First-principles data

[r²SCAN on r²SCAN+rVV10 geometries] vacuum-separated Hf0.5Zr0.5O2 (111) slab containing 5 cation planes and constructed from the nonpolar orthorhombic structure (space group Pbcn), indexed on a 4.9 × 5.7 × 5.2 Å cell, Hf and Zr in alternate planes, with 2 × (O replaced by NH) on each face per 48 Å² cell (remark: not checked against measurements; it may have no barrier to the lower form; only metastable): E_surf (mean of both faces, relative to the crystal and free NH3 and H2O at 0 K) = 2.22 J/m^2, energy above the monoclinic bulk (space group P21/c), with NH3 and H2O referenced to the free molecules at 0 K = 778.7 meV per cation
[r²SCAN on r²SCAN+rVV10 geometries] a free-standing (210) film of 8 cation layers cut from antipolar orthorhombic (Pbca) ZrO2, indexed on a 10.1 × 5.3 × 5.1 Å cell, with 6 H2O taken up on each face per 74 Å² cell (remark: the same calculation in r2SCAN+rVV10 missed its lab check): E_surf (mean of both faces, relative to the crystal and free H2O at 0 K) = -0.33 J/m^2, reaction energy per H2O taken up by the bare film (negative if exothermic) = -1.516 eV